Computed values

Ni2BC in Amm2, superlattice period 1 + 1
functional: r2SCAN meta-GGA
mean distance from C to its 2 nearest neighbours: 1.579 Å